Computed values

rev-vdW-DF2 predicts that SiBr<sub>2</sub>N(CH<sub>3</sub>)<sub>2</sub>(ads) → SiBrN(CH<sub>3</sub>)<sub>2</sub>(ads) + Br(ads) on hexagonal MoSi<sub>2</sub>(10-11) (Si termination) has a Si-Br distance in the transition state (breaking bond) of 2.86 Å, a magnitude of the transition state's imaginary frequency (rigid slab) of 75 cm-1, a net Bader charge on the adsorbate in the transition state of -0.62 e and a zero-point correction to the forward barrier of -0.02 eV.
rev-vdW-DF2 gives the cleavage of adsorbed SiBr<sub>3</sub>N(CH<sub>3</sub>)<sub>2</sub> into adsorbed SiBr<sub>2</sub>N(CH<sub>3</sub>)<sub>2</sub> and one Br adatom on the Si-terminated (021) face of TiSi<sub>2</sub> in the C49 structure (lattice constants ordered a < c < b) a Si-Br distance in the transition state (breaking bond) of 2.54 Å, a magnitude of the transition state's imaginary frequency (rigid slab) of 63 cm-1, a net Bader charge on the adsorbate in the transition state of -0.46 e and a zero-point correction to the forward barrier of -0.02 eV.
rev-vdW-DF2 gives the reaction SiBr2I2* → SiBrI2* + Br* on Si-terminated NbSi2(10-12) (remark: further bonds break past the saddle) a Si-Br distance in the transition state (breaking bond) of 2.35 Å, a magnitude of the transition state's imaginary frequency (rigid slab) of 26 cm-1, a net Bader charge on the adsorbate in the transition state of -0.41 e and a zero-point correction to the forward barrier of -0.02 eV.